compound	space group	case	theory	result
Cu10SnGe (copper tin germanide)	#12	at 6 GPa	r2SCAN+D3(BJ)-ATM	cell volume per atom 12.0 A^3/atom
Th4N4I3Br	#107	-	PET-MAD-S 1.6 (machine-learned potential)	bulk elastic modulus 27 GPa